Calculated properties

Within HSE06, C on O's site next to a vacancy of O in beta-Ga2O3 (C2/m) (on the O site with 4 Ga neighbours at a mean 2.01 Å and the O site with 3 Ga neighbours at a mean 1.87 Å, net spin 0 μB at charge +2 and 1 μB at charge +1, in a metastable form at charge +1) (remark: one charge is never the lowest (negative U); one vibration describes it poorly; the host also self-traps holes; such barriers missed their lab check, and real ones can be far lower) is found to have a hole capture barrier Eb (classical, CCD, initial charge state q = +1) of 0.50 eV. Within DD-r2SCAN, titanium-site nickel (Ni_Ti) in rutile titanium dioxide (total magnetic moment 1 μB for q = -1 and 2 μB for q = -2) (remark: depends on the cell's size; such barriers missed their lab check, and real ones can be far lower) is found to have a ΔEb for electron capture, q = -1 (classical, from potential energy curves along the configuration coordinate) of 0.48 eV and a Marcus-theory energy barrier to electron capture, initial charge -1 of 0.56 eV. Hafnium-site silicon next to hafnium-site tungsten (Si_Hf–W_Hf) in monoclinic hafnium oxide (total magnetization (μB): 1 for q = -1, 2 for q = -2, metastable minimum for q = -1) was studied in HSE06 (remark: may be a broken-symmetry spin state; the carrier changes its orbital on the way; from an extrapolated curve; such barriers missed their lab check, and real ones can be far lower), where its ΔEb for electron capture, q = -1 (classical, from potential energy curves along the configuration coordinate) equals 0.05 eV. Within HSE06, indium-site hafnium next to the fluorine interstitial (Hf_In–F_i) in monoclinic IGZO (InGaZnO4) (P2/m, no. 10) (cation-ordered model, 6-fold O-coordinated In site, mean neighbour distance 2.19 Å, spin moment 0 μB at charge +2 and 1 μB at charge +1) (remark: the same atoms are lower as another defect; such barriers missed their lab check, and real ones can be far lower) is found to have a hole capture barrier Eb (classical, CCD, initial charge state q = +1) of 0.68 eV. Within r2SCAN, hafnium-site rhodium (Rh_Hf) in HZO (HfZrO4) (Pc, no. 7) (total magnetic moment 2 μB for q = +1 and 1 μB for q = 0) (remark: the host also self-traps holes; such barriers missed their lab check, and real ones can be far lower) is found to have a hole capture barrier Eb (classical, CCD, initial charge state q = 0) of 0.00 eV and a hole capture barrier from Marcus theory (initial charge state 0) of 0.01 eV. Oxygen-site selenium (Se_O) in cubic indium oxide (total magnetic moment 1 μB for q = +5 and 0 μB for q = +4) was studied in HSE06 (remark: it has rearranged away from the named sites; one charge is never the lowest (negative U); an unsure charge correction; from an extrapolated curve; such barriers missed their lab check, and real ones can be far lower), where its ΔEb for electron capture, q = +5 (classical, from potential energy curves along the configuration coordinate) equals 0.66 eV. Within HISS, a silicon self-interstitial (Si_i) in silicon (Si) (total magnetic moment 0 μB for q = +2 and 1 μB for q = +1) (remark: one charge is never the lowest (negative U); from an extrapolated curve; such barriers missed their lab check, and real ones can be far lower) is found to have a ΔEb for electron capture, q = +2 (classical, from potential energy curves along the configuration coordinate) of 0.15 eV, a Marcus-theory energy barrier to electron capture, initial charge +2 of 0.03 eV and a hole capture barrier from Marcus theory (initial charge state +1) of 0.16 eV. Interstitial Ta in zinc-blende GaAs (F-43m) (net spin 2 μB at charge +1 and 1 μB at charge 0) was studied in HSE06 (remark: from an extrapolated curve; such barriers missed their lab check, and real ones can be far lower), where its hole capture barrier Eb (classical, CCD, initial charge state q = 0) equals 2.20 eV.